Relaxed structures from a DFT study of the gas-phase oxidative addition Ru(C6H6) + SiH4 → RuH(C6H6)(SiH3)

They can include metastable forms and fragments. Learned potentials proposed many of the starting structures.

A free molecule (6 C, 10 H, 1 Ru and 1 Si atoms, singlet), relaxed in ωB97X-D3(BJ):
18
pbc="F F F"
Ru 0.137 0.433 0.399
C -0.274 0.748 -1.78
H -0.214 1.685 -2.336
C 0.899 -0.04 -1.598
H 1.848 0.286 -2.025
C 0.838 -1.235 -0.824
H 1.743 -1.826 -0.674
C -0.392 -1.659 -0.251
H -0.44 -2.567 0.35
C -1.522 -0.817 -0.367
H -2.441 -1.076 0.161
C -1.483 0.375 -1.16
H -2.367 1.007 -1.245
H 0.754 1.905 0.553
Si 1.035 0.568 2.38
H -0.682 0.891 1.833
H 1.491 1.791 3.108
H 1.069 -0.467 3.476
